monoclinic AlBa2GeP (space group P21/m, #11) was studied in r2SCAN+rVV10, where its root-mean-square displacement of barium atoms along a at 298 K equals 0.134 Å, its rms displacement u_rms of Ba along [010] at T = 298 K equals 0.110 Å, its r.m.s. amplitude of thermal vibration of Ba along the c-axis at T = 298 K equals 0.113 Å, its root-mean-square displacement of aluminum atoms along a at 298 K equals 0.108 Å, its rms displacement u_rms of Al along [010] at T = 298 K equals 0.111 Å and its r.m.s. amplitude of thermal vibration of Al along the c-axis at T = 298 K equals 0.118 Å.

Within DFT-r2SCAN, Sm2O2S (space group P-3m1) is found to have a r.m.s. amplitude of thermal vibration of Sm along the c-axis at T = 298 K of 0.064 Å, a square root of the mean-square displacement (MSD) of Sm along an axis normal to c at 298 K of 0.064 Å, a r.m.s. amplitude of thermal vibration of O along the c-axis at T = 298 K of 0.075 Å, a square root of the mean-square displacement (MSD) of O along an axis normal to c at 298 K of 0.076 Å, a r.m.s. amplitude of thermal vibration of S along the c-axis at T = 298 K of 0.071 Å and a square root of the mean-square displacement (MSD) of S along an axis normal to c at 298 K of 0.078 Å.

trigonal CoNiZnF6 (space group P-31c, #163) was studied in r2SCAN+U, where its r.m.s. amplitude of thermal vibration of Zn along the c-axis at T = 298 K equals 0.098 Å, its square root of the mean-square displacement (MSD) of Zn along an axis normal to c at 298 K equals 0.077 Å, its r.m.s. amplitude of thermal vibration of Ni along the c-axis at T = 298 K equals 0.073 Å, its square root of the mean-square displacement (MSD) of Ni along an axis normal to c at 298 K equals 0.074 Å, its r.m.s. amplitude of thermal vibration of Co along the c-axis at T = 298 K equals 0.096 Å and its square root of the mean-square displacement (MSD) of Co along an axis normal to c at 298 K equals 0.074 Å.

scheelite WSrO4 was studied in DFT-r2SCAN, where its r.m.s. amplitude of thermal vibration of Sr along the c-axis at T = 298 K equals 0.082 Å, its square root of the mean-square displacement (MSD) of Sr along an axis normal to c at 298 K equals 0.087 Å, its r.m.s. amplitude of thermal vibration of W along the c-axis at T = 298 K equals 0.088 Å, its square root of the mean-square displacement (MSD) of W along an axis normal to c at 298 K equals 0.074 Å, its r.m.s. amplitude of thermal vibration of O along the c-axis at T = 298 K equals 0.104 Å and its square root of the mean-square displacement (MSD) of O along an axis normal to c at 298 K equals 0.102 Å.

monoclinic GaPdNiF6 (space group C2/c, #15) was studied in r2SCAN+U, where its root-mean-square displacement of nickel atoms along a at 298 K equals 0.091 Å, its rms displacement u_rms of Ni along [010] at T = 298 K equals 0.096 Å, its r.m.s. amplitude of thermal vibration of Ni along the c-axis at T = 298 K equals 0.123 Å, its root-mean-square displacement of palladium atoms along a at 298 K equals 0.110 Å, its rms displacement u_rms of Pd along [010] at T = 298 K equals 0.122 Å and its r.m.s. amplitude of thermal vibration of Pd along the c-axis at T = 298 K equals 0.104 Å.

orthorhombic AlFeCa2O5 (space group Ima2, #46) was studied in r2SCAN+U, where its root-mean-square displacement of aluminum atoms along a at 298 K equals 0.060 Å, its rms displacement u_rms of Al along [010] at T = 298 K equals 0.065 Å, its r.m.s. amplitude of thermal vibration of Al along the c-axis at T = 298 K equals 0.067 Å, its root-mean-square displacement of oxygen atoms along a at 298 K equals 0.084 Å, its rms displacement u_rms of O along [010] at T = 298 K equals 0.080 Å and its r.m.s. amplitude of thermal vibration of O along the c-axis at T = 298 K equals 0.093 Å.

Within DFT-r2SCAN, orthorhombic MgSr3Ge2 (space group Ibam, #72) is found to have a root-mean-square displacement of germanium atoms along a at 298 K of 0.109 Å, an rms displacement u_rms of Ge along [010] at T = 298 K of 0.113 Å and a r.m.s. amplitude of thermal vibration of Ge along the c-axis at T = 298 K of 0.116 Å.

orthorhombic Ti2Mg2CaO7 (space group Cmc21, #36) was studied in DFT-r2SCAN, where its root-mean-square displacement of titanium atoms along a at 298 K equals 0.064 Å, its rms displacement u_rms of Ti along [010] at T = 298 K equals 0.067 Å, its r.m.s. amplitude of thermal vibration of Ti along the c-axis at T = 298 K equals 0.066 Å, its root-mean-square displacement of oxygen atoms along a at 298 K equals 0.074 Å, its rms displacement u_rms of O along [010] at T = 298 K equals 0.075 Å and its r.m.s. amplitude of thermal vibration of O along the c-axis at T = 298 K equals 0.075 Å.

NbP2 (space group C2/m) was studied in DFT-r2SCAN, where its root-mean-square displacement of niobium atoms along a at 298 K equals 0.050 Å, its rms displacement u_rms of Nb along [010] at T = 298 K equals 0.051 Å, its r.m.s. amplitude of thermal vibration of Nb along the c-axis at T = 298 K equals 0.052 Å, its root-mean-square displacement of phosphorus atoms along a at 298 K equals 0.063 Å, its rms displacement u_rms of P along [010] at T = 298 K equals 0.069 Å and its r.m.s. amplitude of thermal vibration of P along the c-axis at T = 298 K equals 0.064 Å.

Within DFT-r2SCAN, hexagonal Ga2FeZr6 (space group P-62m, #189) is found to have a r.m.s. amplitude of thermal vibration of Zr along the c-axis at T = 298 K of 0.087 Å, a square root of the mean-square displacement (MSD) of Zr along an axis normal to c at 298 K of 0.081 Å, a r.m.s. amplitude of thermal vibration of Fe along the c-axis at T = 298 K of 0.082 Å, a square root of the mean-square displacement (MSD) of Fe along an axis normal to c at 298 K of 0.095 Å, a r.m.s. amplitude of thermal vibration of Ga along the c-axis at T = 298 K of 0.119 Å and a square root of the mean-square displacement (MSD) of Ga along an axis normal to c at 298 K of 0.080 Å.

nevskite (BiSe) was studied in r2SCAN+rVV10, where its r.m.s. amplitude of thermal vibration of Bi along the c-axis at T = 298 K equals 0.143 Å, its square root of the mean-square displacement (MSD) of Bi along an axis normal to c at 298 K equals 0.114 Å, its r.m.s. amplitude of thermal vibration of Se along the c-axis at T = 298 K equals 0.117 Å and its square root of the mean-square displacement (MSD) of Se along an axis normal to c at 298 K equals 0.101 Å.

Within DFT-r2SCAN, orthorhombic HfP2 (space group Pnma, #62) is found to have a root-mean-square displacement of hafnium atoms along a at 298 K of 0.059 Å, an rms displacement u_rms of Hf along [010] at T = 298 K of 0.058 Å, a r.m.s. amplitude of thermal vibration of Hf along the c-axis at T = 298 K of 0.057 Å, a root-mean-square displacement of phosphorus atoms along a at 298 K of 0.070 Å, an rms displacement u_rms of P along [010] at T = 298 K of 0.069 Å and a r.m.s. amplitude of thermal vibration of P along the c-axis at T = 298 K of 0.064 Å.

Within r2SCAN+U, rhombohedral VIn2ScO6 (space group R3, #146) is found to have a r.m.s. amplitude of thermal vibration of Sc along the c-axis at T = 298 K of 0.069 Å, a square root of the mean-square displacement (MSD) of Sc along an axis normal to c at 298 K of 0.066 Å, a r.m.s. amplitude of thermal vibration of In along the c-axis at T = 298 K of 0.072 Å, a square root of the mean-square displacement (MSD) of In along an axis normal to c at 298 K of 0.065 Å, a r.m.s. amplitude of thermal vibration of V along the c-axis at T = 298 K of 0.065 Å and a square root of the mean-square displacement (MSD) of V along an axis normal to c at 298 K of 0.061 Å.

rhombohedral RhFe3Zn2O8 (space group R-3m, #166) was studied in r2SCAN+U, where its r.m.s. amplitude of thermal vibration of O along the c-axis at T = 298 K equals 0.069 Å and its square root of the mean-square displacement (MSD) of O along an axis normal to c at 298 K equals 0.072 Å.

Within DFT-r2SCAN, rhombohedral CsAsF6 (space group R-3, #148) is found to have a r.m.s. amplitude of thermal vibration of Cs along the c-axis at T = 298 K of 0.212 Å, a square root of the mean-square displacement (MSD) of Cs along an axis normal to c at 298 K of 0.166 Å, a r.m.s. amplitude of thermal vibration of As along the c-axis at T = 298 K of 0.206 Å, a square root of the mean-square displacement (MSD) of As along an axis normal to c at 298 K of 0.140 Å, a r.m.s. amplitude of thermal vibration of F along the c-axis at T = 298 K of 0.250 Å and a square root of the mean-square displacement (MSD) of F along an axis normal to c at 298 K of 0.197 Å.

Within r2SCAN+U, rhombohedral MoLa3O6 (space group R-3, #148) is found to have a r.m.s. amplitude of thermal vibration of La along the c-axis at T = 298 K of 0.082 Å, a square root of the mean-square displacement (MSD) of La along an axis normal to c at 298 K of 0.070 Å, a r.m.s. amplitude of thermal vibration of Mo along the c-axis at T = 298 K of 0.071 Å, a square root of the mean-square displacement (MSD) of Mo along an axis normal to c at 298 K of 0.063 Å, a r.m.s. amplitude of thermal vibration of O along the c-axis at T = 298 K of 0.098 Å and a square root of the mean-square displacement (MSD) of O along an axis normal to c at 298 K of 0.086 Å.